Simulation summary

[SevenNet-l3i5 (machine-learned potential)] Al₂IrZr in Cmcm: elastic Debye temperature = 212.7 K